r²SCAN+rVV10 predicts that PbSiO3 in R-3 has a net moment of 0.0 μB per atom. r²SCAN+rVV10 gives Pb<sub>2</sub>BiVO<sub>6</sub> in P2<sub>1</sub>/c a net moment of 0.0 μB per atom. PBE predicts that Na<sub>3</sub>(BF<sub>4</sub>)I<sub>2</sub> in I-42m has a net moment of 0.0 μB per atom. r2SCAN gives Ca<sub>2</sub>CN in P-1 a net moment of 0.0 μB per atom.